Simulation summary

| formula | space group | observed | theory | result |
|---|---|---|---|---|
| FeIn2Si | P2_1, no. 4 | - | r²SCAN | net magnetic moment μ 0.00 μB/atom |
| Sr2MgMn2P2O2 | I-4m2 | - | r²SCAN | mean atomic volume 17.3 Å³/atom |
| La12Fe6Sb | Im-3, no. 204 | - | r²SCAN | bulk modulus K 36 GPa |
| ZnCo2HfO6 | R3 | - | r2SCAN+U | formation enthalpy -2.01 eV per atom |
| In3AsS6 | C2, no. 5 | - | r2SCAN+rVV10 | mean atomic volume 22.1 Å³/atom |
| Nb3C | C2/m, no. 12 | - | r²SCAN | volumetric mass density 7.97 g/cm3; energy relative to the most stable decomposition products 40 meV per atom; cohesive energy of the solid 7.13 eV per atom; DOS at E_F 0.53 per eV per atom |
| MgGeTeO6 | P321, no. 150 | - | r2SCAN+U+rVV10 | mean atomic volume 10.4 Å³/atom |
| YRhB2O6 | P-1 | - | r²SCAN | net magnetic moment μ 0.00 μB/atom |
| ScSi3N5 | Pbca | - | r²SCAN | mean atomic volume 11.1 Å³/atom |
| Ca2Ga(CN2)2N | P21 | - | r²SCAN | volumetric mass density 2.98 g/cm3; energy relative to the most stable decomposition products 95 meV per atom; cohesive energy of the solid 5.47 eV per atom |
| Fe2GaGe | I4/mmm, no. 139 | - | r²SCAN | formation enthalpy 0.14 eV per atom |
| kyanite (Al2SiO5) | - | formation enthalpy -2593.7 kJ/mol (kyanite, 298 K) | r²SCAN | formation enthalpy -3.21 eV per atom |